Calculations on TlBiO2 in Pm with HSE06 with spin-orbit coupling yield an Eg (HSE06+SOC) of 1.87 eV, a VBM spin splitting (HSE06) of 78 meV, a linear spin-splitting coefficient at the valence band maximum (HSE06) of 0.70 eV Å, a Rashba contribution to the spin texture at the valence band edge (HSE06) of 48 %, a HSE06 VB-edge uniaxial spin fraction of 67 % and a HSE06-calculated overall uniaxial share of spin polarisation at the valence band edge of 65 %. Calculations on SrWON2 in P3_1 with HSE06 with spin-orbit coupling yield an Eg (HSE06+SOC) of 1.70 eV, a VBM spin splitting (HSE06) of 6 meV, a linear spin-splitting coefficient at the valence band maximum (HSE06) of 0.16 eV Å, a Rashba contribution to the spin texture at the valence band edge (HSE06) of 86 %, a HSE06 VB-edge uniaxial spin fraction of 50 % and a HSE06-calculated overall uniaxial share of spin polarisation at the valence band edge of 35 %. With HSE06 with spin-orbit coupling, we obtain for Sn9W4S23 in P3 an Eg (HSE06+SOC) of 0.77 eV, a VBM spin splitting (HSE06) of 0.000 meV, a linear spin-splitting coefficient at the valence band maximum (HSE06) of 0.00 eV Å, a Rashba contribution to the spin texture at the valence band edge (HSE06) of 0.00 %, a HSE06 spin splitting at the conduction band minimum of 0.000 meV and a coefficient of the k-linear term in the conduction-band-edge spin splitting calculated with HSE06 of 0.02 eV Å. With HSE06 with spin-orbit coupling, we obtain for NaBi(CO3)2 in Pmc2_1 an Eg (HSE06+SOC) of 4.43 eV, a VBM spin splitting (HSE06) of 1 meV, a linear spin-splitting coefficient at the valence band maximum (HSE06) of 0.08 eV Å, a Rashba contribution to the spin texture at the valence band edge (HSE06) of 58 %, a HSE06 VB-edge uniaxial spin fraction of 99 % and a HSE06-calculated overall uniaxial share of spin polarisation at the valence band edge of 99 %. With HSE06 with spin-orbit coupling, we obtain for Bi2HfO4S in P2_1/c an Eg (HSE06+SOC) of 1.53 eV, a VBM spin splitting (HSE06) of 0.000 meV, a linear spin-splitting coefficient at the valence band maximum (HSE06) of 0.00 eV Å, a Rashba contribution to the spin texture at the valence band edge (HSE06) of 0.00 %, a HSE06 spin splitting at the conduction band minimum of 0.000 meV and a coefficient of the k-linear term in the conduction-band-edge spin splitting calculated with HSE06 of 0.00 eV Å.